DFT results

DD-PBE0 on HSE06 geometries predicts that Zn on Si's site next to interstitial Cu in diamond cubic Si in Fd-3m (charge +1, spin 1, about C3v symmetry) (remark: the ground state is unsure; probably depends on the cell's size) has a total net spin on copper atoms of 0.09 electrons, a total net spin on silicon atoms of 1.75 electrons and a total net spin on zinc atoms of 0.15 electrons.